* O₂ on (110)-oriented molybdenum with an oxygen adlayer of 1/4 monolayer: r2SCAN (our DFT code, free layers: 3, k points: 12, layers: 6) E_a for O₂ dissociation 0.00 eV, adsorption energy of dissociatively adsorbed O₂ -7.89 eV, work function of the surface before the arrival of O₂ 4.68 eV
* O₂ on a one-atom-thick Rh overlayer on Ru(0001) in the presence of 3/4 ML of O adatoms: r2SCAN (VASP, free layers: 2, k points: 12, layers: 4) E_a for O₂ dissociation 1.29 eV, adsorption energy of dissociatively adsorbed O₂ -1.04 eV, work function of the surface before the arrival of O₂ 6.42 eV
* O₂ on clean Ru(0001) under +2% strain: r2SCAN (VASP) E_a for O₂ dissociation 0.00 eV, adsorption energy of dissociatively adsorbed O₂ -5.73 eV, work function of the surface before the arrival of O₂ 4.85 eV
* O₂ on (111)-oriented aluminum with an oxygen adlayer of 1/4 monolayer: the mean of r2SCAN and BEEF-vdW E_a for O₂ dissociation 0.00 eV, adsorption energy of dissociatively adsorbed O₂ -9.66 eV, work function of the surface before the arrival of O₂ 4.07 eV
* O₂ on strained Pt(111) (ε = +2%) with 1/4 ML O*: BEEF-vdW (VASP, free layers: 2, k points: 12, layers: 4, spin orbit: True) E_a for O₂ dissociation 0.37 eV, adsorption energy of dissociatively adsorbed O₂ -1.11 eV, work function of the surface before the arrival of O₂ 6.00 eV
* O₂ on the palladium (111) surface at an oxygen coverage of 3/8 monolayer (oxygen placed away from the pair): BEEF-vdW (Quantum ESPRESSO, free layers: 2, k points: 12, layers: 4) E_a for O₂ dissociation 0.75 eV, adsorption energy of dissociatively adsorbed O₂ -0.07 eV, work function of the surface before the arrival of O₂ 6.31 eV
* O2 on Ni(111), with oxygen at 1/2 ML: BEEF-vdW (VASP) E_a for O₂ dissociation 1.27 eV, adsorption energy of dissociatively adsorbed O₂ -0.26 eV, work function of the surface before the arrival of O₂ 6.82 eV
* O2 on Rh(111) at -2% strain, with oxygen at 3/8 ML, beside the pair: BEEF-vdW (Quantum ESPRESSO) E_a for O₂ dissociation 0.54 eV, adsorption energy of dissociatively adsorbed O₂ -1.31 eV, work function of the surface before the arrival of O₂ 6.37 eV
* O₂ on (110)-oriented vanadium with an oxygen adlayer of 1/2 monolayer: BEEF-vdW (VASP, free layers: 2, k points: 12, layers: 4) E_a for O₂ dissociation 0.00 eV, adsorption energy of dissociatively adsorbed O₂ -7.80 eV, work function of the surface before the arrival of O₂ 5.57 eV
* O₂ on (110)-oriented tantalum with an oxygen adlayer of 3/4 monolayer: the mean of r2SCAN and BEEF-vdW E_a for O₂ dissociation 0.00 eV, adsorption energy of dissociatively adsorbed O₂ -7.65 eV, work function of the surface before the arrival of O₂ 5.41 eV
* O2 on a monolayer of Ru on Pt(111), with oxygen at 1/2 ML: the mean of r2SCAN and BEEF-vdW E_a for O₂ dissociation 0.00 eV, adsorption energy of dissociatively adsorbed O₂ -4.34 eV, work function of the surface before the arrival of O₂ 5.98 eV
* O₂ on a one-atom-thick Ru overlayer on Re(0001) in the presence of 1/4 ML of O adatoms: HSE06 (VASP, spin orbit: False) E_a for O₂ dissociation 0.13 eV, adsorption energy of dissociatively adsorbed O₂ -3.54 eV, work function of the surface before the arrival of O₂ 5.17 eV
* O2 on a monolayer of Rh on Ir(111), with oxygen at 1/2 ML: BEEF-vdW (VASP, free layers: 2, k points: 12, layers: 4, spin orbit: False) E_a for O₂ dissociation 0.41 eV, adsorption energy of dissociatively adsorbed O₂ -1.52 eV, work function of the surface before the arrival of O₂ 6.52 eV
* O₂ on (110)-oriented niobium with an oxygen adlayer of 3/4 monolayer: the mean of r2SCAN and BEEF-vdW E_a for O₂ dissociation 0.00 eV, adsorption energy of dissociatively adsorbed O₂ -7.29 eV, work function of the surface before the arrival of O₂ 5.51 eV
* O₂ on the cobalt (0001) surface at an oxygen coverage of 3/8 monolayer (oxygen placed away from the pair): HSE06 (our DFT code) E_a for O₂ dissociation 0.17 eV, adsorption energy of dissociatively adsorbed O₂ -1.53 eV, work function of the surface before the arrival of O₂ 6.25 eV
* O₂ on (0001)-oriented titanium with an oxygen adlayer of 1/4 monolayer: HSE06 (our DFT code) E_a for O₂ dissociation 0.00 eV, adsorption energy of dissociatively adsorbed O₂ -12.02 eV, work function of the surface before the arrival of O₂ 4.35 eV
* O₂ on a one-atom-thick Pd overlayer on Au(111) in the presence of 1/4 ML of O adatoms: BEEF-vdW (Quantum ESPRESSO, free layers: 2, k points: 12, layers: 4) E_a for O₂ dissociation 0.69 eV, adsorption energy of dissociatively adsorbed O₂ -1.34 eV, work function of the surface before the arrival of O₂ 5.88 eV
* O2 on a monolayer of Mo on W(110), with oxygen at 3/8 ML, beside the pair: BEEF-vdW (Quantum ESPRESSO) E_a for O₂ dissociation 0.00 eV, adsorption energy of dissociatively adsorbed O₂ -7.14 eV, work function of the surface before the arrival of O₂ 5.28 eV
* O2 on Hf(0001), with oxygen at 1/2 ML: the mean of r2SCAN and BEEF-vdW E_a for O₂ dissociation 0.00 eV, adsorption energy of dissociatively adsorbed O₂ -11.06 eV, work function of the surface before the arrival of O₂ 4.23 eV
* O₂ on an adsorbate-free rhodium monolayer supported on the platinum (111) surface: BEEF-vdW (VASP) E_a for O₂ dissociation 0.00 eV, adsorption energy of dissociatively adsorbed O₂ -4.34 eV, work function of the surface before the arrival of O₂ 5.36 eV
* O₂ on (0001)-oriented zirconium with an oxygen adlayer of 1/2 monolayer: HSE06 (our DFT code) E_a for O₂ dissociation 0.00 eV, adsorption energy of dissociatively adsorbed O₂ -11.12 eV, work function of the surface before the arrival of O₂ 4.05 eV
* O2 on a monolayer of Pt on Ir(111), bare: the mean of r2SCAN and BEEF-vdW E_a for O₂ dissociation 0.64 eV, adsorption energy of dissociatively adsorbed O₂ -1.05 eV, work function of the surface before the arrival of O₂ 5.66 eV
* O₂ on a one-atom-thick Pd overlayer on Ru(0001) in the presence of 1/4 ML of O adatoms: BEEF-vdW (Quantum ESPRESSO, free layers: 2, k points: 12, layers: 4) E_a for O₂ dissociation 1.07 eV, adsorption energy of dissociatively adsorbed O₂ 0.47 eV, work function of the surface before the arrival of O₂ 6.27 eV